DFT (r2SCAN) run on Li2Mn2OTe2 in I4/mmm finished: maximum local moment m_max = 3.98 μ_B, saturation magnetisation μ_0M_s = 0.00 T, energy gain of the FM state over the most stable alternative spin configuration = -132 meV per magnetic atom
DFT (r2SCAN) run on Heusler ScNi2Ga finished: E_f = -0.6 eV atom⁻¹